Simulation summary

rhombohedral lead tantalum oxide (Pb3Ta2O8) (space group No. 166) by MACE-MPA-0 (machine-learned potential) => formation energy -2.15 eV/atom
CoNi2Si6 (space group P-3m1) by TM => formation energy -0.52 eV/atom
orthorhombic indium zinc rhodium oxide (InZnRhO4) (space group No. 74) by HSE06 hybrid DFT => formation energy -1.35 eV/atom
In2B4As3Bi3 (space group P3m1) by r2SCAN meta-GGA => formation energy 0.38 eV/atom
hexagonal scandium nitride (ScN) (space group No. 187) by PET-OMat-S (machine-learned potential) => formation energy -1.45 eV/atom; vs measured: ScN (Fm-3m): formation enthalpy -68 kcal/mol (298 K)
tetragonal intermetallic AlZr3Ti2 (space group No. 123) by WC => formation energy -0.10 eV/atom
BaIr2Co (space group R3m) by r2SCAN meta-GGA => formation energy -0.16 eV/atom
hexagonal ordered SnSe1.5Te0.5 (space group No. 187) by r2SCAN+rVV10 => formation energy -0.12 eV/atom
Ga2Se2Te (space group I41md) by PET-OMAD-S (machine-learned potential) => formation energy -0.47 eV/atom
Ga2SbTeSe3 (space group Cm) by DFT-LDA (remark: doubtful: it includes the strain energy of another functional's geometry) => formation energy -0.27 eV/atom
tetragonal AlKSiO4 (space group No. 82) by WC => formation energy -2.77 eV/atom; vs measured: K2Al2Si2O8 (phase not stated): formation enthalpy -1013.4 kcal/mol (298 K)
triclinic AuAgK2Cs2Sb2 (space group No. 2) by DFT (PBEsol) => formation energy -0.43 eV/atom
cubic zirconium aluminum carbide (Zr3AlC) (space group No. 221) by OFR2 => formation energy -0.61 eV/atom
LiNbO3-type ZnGeO3 (space group No. 161) by r2SCAN+D3(BJ) => formation energy -1.77 eV/atom
monoclinic Lu2La2S4TeSe (space group No. 5) by SG4 => formation energy -1.85 eV/atom
monoclinic InKRb2I2Br2 (space group No. 10) by r2SCAN meta-GGA => formation energy -1.63 eV/atom
orthorhombic intermetallic Ta2TiAl9 (space group No. 69) by MACE-MPA-0 (machine-learned potential) => formation energy -0.36 eV/atom
monoclinic AuRbKBr3Cl (space group No. 6) by SevenNet-l3i5 (machine-learned potential) => formation energy -1.23 eV/atom
orthorhombic lanthanum indium germanide (La2InGe) (space group No. 38) by mBEEF (remark: doubtful: it includes the strain energy of another functional's geometry) => formation energy -0.73 eV/atom
tetragonal intermetallic IrAgCu2 (space group No. 123) by PET-OMat-S (machine-learned potential) => formation energy 0.15 eV/atom
hexagonal rubidium lithium sulfide (RbLiS) (space group No. 187) by RPA@r2SCAN (remark: doubtful: it includes the strain energy of another functional's geometry) => formation energy -1.41 eV/atom
tetragonal ZnLaPO (space group No. 129) by r2SCAN meta-GGA => formation energy -2.12 eV/atom
trigonal CdPb2S2Se (space group No. 156) by r2SCAN+SOC => formation energy -0.60 eV/atom
cubic magnesium hafnium nitride (MgHf3N4) (space group No. 221) by SCAN => formation energy -1.91 eV/atom
rhombohedral ordered ScGa0.5Al1.5 (space group No. 166) by rSCAN (remark: doubtful: it includes the strain energy of another functional's geometry) => formation energy -0.57 eV/atom
trigonal manganese germanide (Mn5Ge) (space group No. 164) by revTPSS (remark: doubtful: it includes the strain energy of another functional's geometry) => formation energy 0.28 eV/atom
tetragonal intermetallic SrRhGa3 (space group No. 107) by SevenNet-l3i5 (machine-learned potential) => formation energy -0.57 eV/atom
tetragonal InAsO4 (space group No. 141) by MS0 => formation energy -1.50 eV/atom; vs measured: InAsO4 (phase not stated): formation enthalpy -233.8 kcal/mol (298 K)
PdNiGe (space group P4/nmm) by SCAN (remark: doubtful: it includes the strain energy of another functional's geometry) => formation energy -0.51 eV/atom
trigonal Rb6OTe2 (space group No. 164) by DFT (PBEsol) => formation energy -1.02 eV/atom
tetragonal intermetallic PtPdAgGa (space group No. 99) by HSE06 hybrid DFT (remark: doubtful: it includes the strain energy of another functional's geometry) => formation energy -0.56 eV/atom
Li2PbGeS4 (space group I-42m) by PET-OMat-S (machine-learned potential) => formation energy -0.83 eV/atom